DFT results

RPBE gives interstitial B transport along the Σ3 (111)[1-10] symmetric tilt grain boundary of CsCl-prototype NiAl (remark: not checked against measurements) a segregation energy from the same defect in bulk NiAl (negative if bound) of -1.17 eV.